Simulation summary

Li4ScNbN4 in P2/m
functional: DFT-PBE
effective mass of electrons: 0.58 mₑ